Within r²SCAN, the calcium copper germanide Ca₂Cu₂Ge₃ [Cmcm, orthorhombic] is found to have a unscreened plasma energy of free electrons of 3.73 eV, a least unscreened plasma energy over polarisations of 2.80 eV, a lowest plasmon of 1.42 eV, a width of clear window above plasmon of 0.00 eV, a sunlight absorbed by an opaque piece of 53 % and a daylight through a 10 nm film of 27 %.
Y₄Pt₃Cu intermetallic [Pmm2, orthorhombic] was studied in r²SCAN, where its unscreened plasma energy of free electrons equals 4.27 eV, its least unscreened plasma energy over polarisations equals 2.92 eV, its lowest plasmon equals 12.21 eV, its plasmonic quality −ε1/ε2 at 633 nm equals 0.20, its sunlight absorbed by an opaque piece equals 42 % and its daylight through a 10 nm film equals 37 %.